PBEsol on rescaled r²SCAN geometries predicts that O bound to a monovacancy in vanadium metal (V) in Im-3m (exposed to H2O and H2 at 1 bar each, equilibrium vacancy population, compound formation suppressed) (remark: not checked against measurements; run without spin, though r2SCAN would give the crystal moments; beyond the dilute limit, so only a formal value) has a log₁₀ ceq (dissolved O atoms per host atom, T = 100 °C) of -1.4, a log₁₀ ceq (dissolved O atoms per host atom, T = 400 °C) of -1.4 and a log₁₀ ceq (dissolved O atoms per host atom, T = 800 °C) of -1.3.